Q: What does MACE-MPA-0+D3(BJ) (machine-learned potential) give for La3AsOS2 (space group C2/m) (remark: without LO-TO splitting)?
A: The top optical phonon is 377 cm-1.

Task: estimate the HSE06+D3(BJ) result for Ga5Al3Se5S3 (space group P3m1) (at 6 GPa).
Answer: calculated band gap 1.22 eV

Task: estimate the DFT (PBEsol) result for monoclinic rubidium strontium zinc sulfide (Rb2SrZn2S4) (space group C2/m).
Answer: calculated smallest direct gap 2.168 eV

Q: What does DFT (LDA) give for trigonal cobalt nickel chloride (CoNiCl6) (space group P-31m) (remark: doubtful: the average over energy may be far from the value at the Fermi level itself, and can even change the other way)?
A: The density of states within about 0.4 eV of the Fermi level is 0.654 states/eV per atom.

Task: estimate the DFT (r2SCAN) result for hexagonal Nb2SiC (space group P6_3/mmc) (+1% biaxial strain in the (0001) plane).
Answer: volume 14.0 Å³/atom

Task: estimate the PET-OMat-S (machine-learned potential) result for MgHg7S4Se4 (space group P3m1).
Answer: volume 28.4 Å³/atom

Q: What does hybrid DFT (HSE06) give for trigonal ordered In0.5Al1.5NP (space group P3m1)?
A: The calculated band gap is 0.00 eV.

Task: estimate the PET-OMat-S (machine-learned potential) result for cubic Ce3FeIn intermetallic (space group Pm-3m).
Answer: bulk modulus 57 GPa

Task: estimate the DFT (PBEsol) result for tetragonal MnFe2Pt2Pd5 intermetallic (space group P4mm) (-0.8% biaxial strain in the (001) plane).
Answer: lattice constant a 2.714 Å, lattice constant c 18.93 Å, density 12.97 g/cm³, mean distance to the nearest neighbour 2.639 Å, shortest distance from Fe to its first shell of neighbours 2.603 Å and longest distance from Fe to its first shell of neighbours 2.714 Å

Task: estimate the DFT (LDA) result for orthorhombic sodium tin bromide (Na2SnBr4) (space group Cmmm).
Answer: hole mass (harmonic mean over directions) 1.019 m_e, shear modulus (Hill average) 9.53 GPa, Young's modulus (Hill average) 24.29 GPa, Poisson's ratio (Hill average) 0.275 and longitudinal speed of sound in a polycrystal 2.733 km/s

Q: What does MACE-MPA-0 (machine-learned potential) give for hexagonal Zr4HfSiN2 (space group P-6m2) (-1.2% biaxial strain in the (0001) plane)?
A: The volume is 16.6 Å³/atom.

Q: What does BEEF-vdW give for tetragonal TaRh intermetallic (space group P4/mmm)?
A: The energy of formation is -0.46 eV/atom.